First-principles data

compound & space group & case & method & remark & result \\
\hline
HfF$_{4}$ (amorphous) & - & reaction Hf* + F* + SiH4(g) → HfH* + SiH3F(g) at a top Hf atom (originally bonded to 6 F), 1.39 nm² cell & rev-vdW-DF2//r2SCAN+rVV10 & not checked against measurements; one site of one small amorphous model & ΔE$_{uptake}$ of the ligand 1.17 eV \\
monoclinic hafnia & P2$_{1}$/c & substitutional cobalt impurity at the hafnium site (CoHf) & DD-RSH-CAM & this method missed its lab check & maximum stable charge state 1 e; lower limit of the stable charge states -2 e \\